Simulation summary

rev-vdW-DF2 predicts that one Br atom filling a monovacancy 3.6 Å beneath the Cu(100) surface (remark: this method missed its lab check on pure metals) has a substitution energy ΔE_sub (Br source: HBr gas minus 0.5 H2, Cu sink: solid Cu) of 2.17 eV and an E_seg (vs. equivalent site 5.4 Å deep, negative when this site is preferred) of 0.09 eV.